Calculated properties

r²SCAN+rVV10 gives the reaction [C4H10O3Si]H* + RuO4 → [C4H10O3Si]ORuO2(OH)* at a full inhibitor layer of butyltrihydroxysilane (bound by Si(nBu)(OH)3 → SiC4H11O3* + ½ H2; 5.1 per nm²) on clean Ru(0001) (1.57 nm² supercell) a QTAIM charge of the reacting C atom at the transition state of -0.05 e and a QTAIM charge of the reacting H atom at the transition state of 0.47 e. transition-state theory on r²SCAN+rVV10 predicts that (cyclopentadienyl)tris(dimethylamido)hafnium adsorbed on a full inhibitor layer of butanoic acid (bound by nPrCOOH → C4H7O2* + ½ H2; 6.1 per nm²) on clean Cu(111) (surface cell area 1.48 nm², p = 10 Pa) (remark: not checked against measurements; with estimated vibrations) has a lg θ_eq for molecular adsorption at 250 °C, with no reactions considered of -10.8. transition-state theory on ωB97M-V//r²SCAN+rVV10 predicts that the reaction O-H* + Cu(dmap)2 → O-Cu(dmap)* + Hdmap (Cu(dmap)2 = bis(1-dimethylamino-2-propoxo)copper) at a full inhibitor layer of (dimethylamino)trimethylsilane (bound by SiMe3(NMe2) + H* → SiC3H9* + C2H7N; 2.8 per nm²), less one molecule per cell, on a-SiO2 slab with 4.1 surface OH per nm² (surface cell area 1.45 nm², p = 10 Pa) (remark: not checked against measurements; an unconfirmed saddle; one patch of a glass that a learned potential made; the slab has a lower form; with estimated vibrations) has a log10 of the site-normalized net reaction rate in s⁻¹ at 150 °C, with competing channels neglected of 0.3, a log10 of the site-normalized net reaction rate in s⁻¹ at 250 °C, with competing channels neglected of 0.4 and a log10 of the site-normalized net reaction rate in s⁻¹ at 350 °C, with competing channels neglected of 0.0. transition-state theory on ωB97M-V//r²SCAN+rVV10 predicts that the reaction HfI4 → HfI4* (between the inhibitors) at a full inhibitor layer of (dimethylamino)trimethylsilane (bound by SiMe3(NMe2) + H* → SiC3H9* + C2H7N; 2.5 per nm²), less one molecule per cell, on amorphous HfO2 with 6.7 OH per nm² (1.19 nm² cell, gas at 10 Pa) (remark: not checked against measurements; a higher saddle may lie on the way; a lower path may exist; from a constrained structure, not a true saddle; one patch of a glass that a learned potential made; the top may be a constrained point on the way into the layer; with estimated vibrations) has a common logarithm of the forward reaction rate coefficient (per second, from the adsorbed state) at 250 °C of 0.0.